Task: estimate the PBEsol result for cubic NaAg₃I₄ (P4̄3m, no. 215).
Answer: lowest optical phonon at the zone centre (negative if imaginary) 24.42 cm⁻¹ and mean electronic relative permittivity 4.560

Task: estimate the PBEsol result for cubic WTaFe₂ (Fm3̄m, no. 225).
Answer: lowest optical phonon at the zone centre (negative if imaginary) 154.5 cm⁻¹

Q: What does PET-OMAD-S+D3(BJ) (machine-learned potential) give for orthorhombic Hg₂ZnTe₃ (Imm2, no. 44) (ε_biax = -0.75% in the (010) plane)?
A: The lowest optical phonon at the zone centre (negative if imaginary) is 13.96 cm⁻¹.

Task: estimate the PBEsol result for Cr3InN (Pm-3m).
Answer: lowest optical phonon at the zone centre (negative if imaginary) 104.6 cm⁻¹